First-principles data

Formula & System & Functional & Remark & Result \\
\hline
otherwise chlorine-terminated Ge(001) 2x1 surface & reaction Si3H8(g) → SiH(SiH3)2* + H* (dissociative adsorption) at the two atoms of one dimer (bare Ge and bare Ge), 2.56 nm² supercell & transition-state theory on HSE06-D3(BJ)//r2SCAN+rVV10 with a ωB97M-V cluster correction & r2SCAN+rVV10 missed its lab check on barriers & log10 of the number of barrier crossings per second per free site from the gas at 1 Torr, 300 °C 2.2; log10 of the number of barrier crossings per second per free site from the gas at 1 Torr, 400 °C 1.9; log10 of the number of barrier crossings per second per free site from the gas at 1 Torr, 500 °C 1.8; log₁₀ of the first-order rate constant for reaction from the adsorbed state, in s⁻¹, at 300 °C 6.4; log₁₀ of the first-order rate constant for reaction from the adsorbed state, in s⁻¹, at 400 °C 7.4; log₁₀ of the first-order rate constant for reaction from the adsorbed state, in s⁻¹, at 500 °C 8.1 \\
α-cristobalite SiO2(101) with a single-silanol surface concentration of 4.9 × 10¹⁴ cm⁻² & reaction O-ZnMe* + NH3 → O-Zn(NH2)* + CH4 (co-reactant's ligand exchange; following O-H* + ZnMe2 → O-ZnMe* + CH4; the grafted Zn is bonded to one O of the surface), cell area 1.63 nm² & transition-state theory on r2SCAN+rVV10 & this method missed its lab check on barriers & log10 of the number of barrier crossings per second per free site from the gas at 1 Torr and 200 °C 1.5; log10 of the number of barrier crossings per second per free site from the gas at 1 Torr and 300 °C 1.6; log10 of the number of barrier crossings per second per free site from the gas at 1 Torr and 400 °C 1.6; log10 of the first-order rate constant in s⁻¹ for barrier crossing from the adsorbed state at 100 °C 0.0; log10 of the first-order rate constant in s⁻¹ for barrier crossing from the adsorbed state at 200 °C 2.5; log10 of the first-order rate constant in s⁻¹ for barrier crossing from the adsorbed state at 300 °C 4.1 \\
H-covered Si(111) with one adatom bound to each topmost Si & etch step (*Si)GeH2Cl + H2O(g) → *SiH + GeH2Cl(OH)(g) (H2O breaking the last Ge-Si back bond), cell area 1.15 nm² & transition-state theory on r2SCAN+rVV10 & this method missed its lab check on barriers; a lower path may exist & decadic logarithm of the barrier-crossing frequency per vacant site in s⁻¹ from the gas at 1 Torr and 25 °C -23.5; decadic logarithm of the barrier-crossing frequency per vacant site in s⁻¹ from the gas at 1 Torr and 250 °C -12.6; decadic logarithm of the barrier-crossing frequency per vacant site in s⁻¹ from the gas at 1 Torr and 600 °C -6.6; base-10 logarithm of the first-order rate constant in s⁻¹ for reaction of the adsorbed reactant at 25 °C -18.4; base-10 logarithm of the first-order rate constant in s⁻¹ for reaction of the adsorbed reactant at 250 °C -6.2 \\